Within HISS, the (110) surface of Pd2AuBi (Fm-3m) (4.6 Å film) (remark: doubtful: it includes the strain energy of another functional's geometry) is found to have a γ_surf of 0.90 J m⁻².

Within HSE06 hybrid DFT, LaInZnTe3 (Cmcm) is found to have a calculated widest band gap in the vicinity of the Fermi level of 1.659 eV and a calculated HOMO-LUMO energy gap ΔE_HL of 1.659 eV.

Within r2SCAN+D3(BJ), 4H-cadmium dibromide is found to have a conduction-band effective mass of 0.29 m_0.

ZrZn2Sb (100) (I-4m2) (7.9 Å thin film) was studied in GGA-PBEsol, where its γ_surf equals 1.37 J m⁻².

A neutral Ga-on-Sn antisite (GaSn) (site 2 of 2) in Pt12GaSn3 (P4/mmm) (supercell size: 32 atoms) was studied in r2SCAN meta-GGA, where its density of electronic states g(E) within roughly 0.4 eV on either side of the Fermi level equals 0.416 states/eV per atom.

A neutral O vacancy (VO) (4-fold site) in KLa2TaO6 (R3) (30-atom cell, chemical potentials of the pure elements) was studied in GGA-PBEsol (remark: doubtful: the cell isn't fully relaxed), where its formation enthalpy equals 6.19 eV.

Within HSE06 hybrid DFT, H at the O position (HO) (next to 1 Ni) in Ba3NiO4 (R-3c) (1/16 substitution) is found to have a cell parameter a of 7.825 Å, a unit-cell parameter c of 16.65 Å, an average distance from the dopant site to its nearest neighbor of 1.608 Å and a relative change in volume per atom of 0.061 %.

Co at the Fe position (CoFe) in FePd3 (P63/mmc) (1/6 substitution) was studied in rMS-RPBEl (remark: doubtful: it includes the strain energy of another functional's geometry), where its substitution energy equals 0.62 eV.